DFT results

Q: What does DFT-LDA give for Mg3SSe2 (Immm) (-2% biaxial strain in the (001) plane)?
A: The E<sub>strain</sub> is 7.550 meV/atom and the average in-plane stress (tensile positive) is -3.256 GPa.

Task: estimate the SevenNet-l3i5 (machine-learned potential) result for intermetallic Zr<sub>3</sub>Sc<sub>3</sub>Ru<sub>2</sub>Pd<sub>4</sub> (I4/mmm) (+1.6% equibiaxial strain in (110)).
Answer: E<sub>strain</sub> 2.455 meV/atom and average in-plane stress (tensile positive) 1.435 GPa

Task: estimate the PET-OMat-S (machine-learned potential) result for GeSi<sub>2</sub> (P3m1) ([0001] axis strained uniaxially by -1.2%).
Answer: E<sub>strain</sub> 1.499 meV/atom and uniaxial stress (+ tensile, − compressive) -1.904 GPa

Q: What does r2SCAN+D3(BJ)-ATM give for zinc-blende BeS (F-43m) (+1% biaxial strain in the (110) plane)?
A: The E<sub>strain</sub> is 2.030 meV/atom and the average in-plane stress (tensile positive) is 2.251 GPa.

Task: estimate the AM05 result for the lithium tantalum oxide Li<sub>7</sub>TaO<sub>6</sub> (R3) ([0001] axis strained uniaxially by -2.4%).
Answer: E<sub>strain</sub> 2.486 meV/atom and uniaxial stress (+ tensile, − compressive) -3.440 GPa

Task: estimate the rigid-ion Morse (force field) result for rutile SnO<sub>2</sub> (P4<sub>2</sub>/mnm) ([110] axis strained uniaxially by +0.8%).
Answer: E<sub>strain</sub> 0.921 meV/atom and uniaxial stress (+ tensile, − compressive) 3.038 GPa

Q: What does GGA-PBEsol give for Hg<sub>2</sub>Cd<sub>4</sub>S<sub>4</sub>TeSe (P1) (+3% equibiaxial strain in (001))?
A: The E<sub>strain</sub> is 12.30 meV/atom and the average in-plane stress (tensile positive) is 2.438 GPa.

Task: estimate the GGA-PBEsol result for Al<sub>4</sub>GaN<sub>2</sub>P<sub>3</sub> (I-4m2) (-1.2% equibiaxial strain in (001)).
Answer: E<sub>strain</sub> 2.146 meV/atom and average in-plane stress (tensile positive) -1.861 GPa

Q: What does GGA-PBEsol give for the scandium gallium nitride Sc<sub>2</sub>GaN<sub>3</sub> (Immm) (under biaxial strain of +2.4% in the (001) plane, other dimensions fixed)?
A: The E<sub>strain</sub> is 18.40 meV/atom and the average in-plane stress (tensile positive) is 11.38 GPa.

Q: What does GGA-PBEsol give for luzonite-type Ga<sub>3</sub>InN<sub>4</sub> ([110] axis strained uniaxially by +1%)?
A: The E<sub>strain</sub> is 0.754 meV/atom and the uniaxial stress (+ tensile, − compressive) is 2.289 GPa.

Task: estimate the r²SCAN result for tetragonal BaO<sub>2</sub> (I4/mmm) (+4.5% [001]/[110] shear strain).
Answer: E<sub>strain</sub> 3.323 meV/atom and shear stress σ<sub>s</sub> 1.408 GPa

Task: estimate the r²SCAN result for Mg<sub>5</sub>S<sub>4</sub>Te (I-4m2) (+2.25% equibiaxial strain in (001)).
Answer: E<sub>strain</sub> 3.323 meV/atom and average in-plane stress (tensile positive) 0.930 GPa

Q: What does OFR2 give for the magnesium cadmium mercury selenide MgCd<sub>2</sub>HgSe<sub>4</sub> (I-42m) (+2.4% equibiaxial strain in (001))?
A: The E<sub>strain</sub> is 3.683 meV/atom and the average in-plane stress (tensile positive) is 0.883 GPa.

Q: What does MS0 give for SrCaCdAsSb (Cmc21) (+2% uniaxial strain along [100], other dimensions held)?
A: The E<sub>strain</sub> is 3.152 meV/atom and the uniaxial stress (+ tensile, − compressive) is 1.806 GPa.

Q: What does r²SCAN give for In<sub>4</sub>As<sub>2</sub>NP (Cm) ([001] axis strained uniaxially by +2%)?
A: The E<sub>strain</sub> is 2.393 meV/atom and the uniaxial stress (+ tensile, − compressive) is 1.605 GPa.

Q: What does HSEsol+SOC give for the lutetium indium tin oxide Lu<sub>2</sub>InSn<sub>3</sub>O<sub>6</sub> (C2/m) (-3% equibiaxial strain in (010)) (remark: doubtful)?
A: The E<sub>strain</sub> is 22.60 meV/atom.

Task: estimate the TM result for B2AsSb (P-4m2) (+4.5% shear strain between [100] and [001]).
Answer: E<sub>strain</sub> 11.76 meV/atom and shear stress σ<sub>s</sub> 5.386 GPa

Q: What does MS0 give for ClLuO4Sb2 (P4/mmm) (+2.4% biaxial strain in the (100) plane)?
A: The E<sub>strain</sub> is 4.858 meV/atom and the average in-plane stress (tensile positive) is 2.360 GPa.

Q: What does GGA-PBEsol give for RhBa<sub>4</sub>AsBrCl (P2/m) ([010] axis strained uniaxially by -1%)?
A: The E<sub>strain</sub> is 0.419 meV/atom and the uniaxial stress (+ tensile, − compressive) is -0.391 GPa.

Q: What does GGA-PBEsol give for Al<sub>3</sub>PSb<sub>2</sub> (Imm2) (+4.5% equibiaxial strain in (001))?
A: The E<sub>strain</sub> is 26.89 meV/atom and the average in-plane stress (tensile positive) is 3.528 GPa.

Q: What does r²SCAN give for BiIn<sub>2</sub>SbS<sub>6</sub> (Pmn2<sub>1</sub>) (+1.5% equibiaxial strain in (100))?
A: The E<sub>strain</sub> is 1.747 meV/atom and the average in-plane stress (tensile positive) is 0.734 GPa.

Q: What does r²SCAN give for the cesium strontium magnesium sulfide Cs<sub>2</sub>SrMg<sub>2</sub>S<sub>4</sub> (C2/m) (under biaxial strain of +1.6% in the (001) plane, other dimensions fixed)?
A: The E<sub>strain</sub> is 3.290 meV/atom and the average in-plane stress (tensile positive) is 1.065 GPa.

Q: What does GGA-PBEsol give for Sn<sub>2</sub>Ge<sub>2</sub>STe<sub>3</sub> (R3m) (+1.5% equibiaxial strain in (0001))?
A: The E<sub>strain</sub> is 3.105 meV/atom and the average in-plane stress (tensile positive) is 1.224 GPa.

Task: estimate the GGA-PBEsol result for the tin silicide SnSi<sub>3</sub> (Cm) (+3% equibiaxial strain in (001)).
Answer: E<sub>strain</sub> 18.34 meV/atom and average in-plane stress (tensile positive) 4.073 GPa

Q: What does r²SCAN give for beta-TeO<sub>3</sub> (-1.5% equibiaxial strain in (11-20))?
A: The E<sub>strain</sub> is 5.747 meV/atom and the average in-plane stress (tensile positive) is -5.467 GPa.

Q: What does GGA-PBEsol give for fergusonite LaNbO4 (C2/c) (+2% biaxial strain in the (010) plane, other dimensions held)?
A: The E<sub>strain</sub> is 10.71 meV/atom and the average in-plane stress (tensile positive) is 5.938 GPa.

Q: What does r2SCAN+D3(BJ) give for BiSbOS<sub>2</sub> (P4/nmm) (+3% equibiaxial strain in (001))?
A: The E<sub>strain</sub> is 22.08 meV/atom and the average in-plane stress (tensile positive) is 5.379 GPa.

Task: estimate the MACE-MPA-0 (machine-learned potential) result for ZnCdSn2P3As (P1) (+1% biaxial strain in the (001) plane).
Answer: E<sub>strain</sub> 1.059 meV/atom and average in-plane stress (tensile positive) 0.669 GPa

Q: What does GGA-PBEsol give for Mg<sub>2</sub>Si<sub>2</sub>PSbAs<sub>2</sub> (C2) (+3% equibiaxial strain in (001))?
A: The E<sub>strain</sub> is 13.20 meV/atom and the average in-plane stress (tensile positive) is 2.868 GPa.

Task: estimate the r2SCAN+D3(BJ)-ATM result for ScAlPAs (R3m) (-1% biaxial strain in the (11-20) plane).
Answer: E<sub>strain</sub> 1.770 meV/atom and average in-plane stress (tensile positive) -1.160 GPa

Q: What does DFT-LDA give for the indium gallium aluminum selenide In<sub>2</sub>GaAlSe<sub>4</sub> (C2) (+3% equibiaxial strain in (001))?
A: The E<sub>strain</sub> is 7.262 meV/atom and the average in-plane stress (tensile positive) is 1.394 GPa.

Task: estimate the PET-OMAD-S (machine-learned potential) result for CdPb<sub>4</sub>STe<sub>4</sub> (R-3m) (-1.6% equibiaxial strain in (0001)).
Answer: E<sub>strain</sub> 2.918 meV/atom and average in-plane stress (tensile positive) -0.953 GPa